Calculated properties

EuCuTeF in P4/nmm was studied in r²SCAN, where its enthalpy of formation equals -2.06 eV atom⁻¹.

Sr6(BP4O16)(PO4) in I-4c2 was studied in r²SCAN, where its enthalpy of formation equals -3.04 eV atom⁻¹.

BaMgMo2O8 in P-3m1 was studied in r²SCAN, where its enthalpy of formation equals -2.61 eV atom⁻¹.

AlVMoO7 in Pnma was studied in r²SCAN, where its enthalpy of formation equals -2.54 eV atom⁻¹.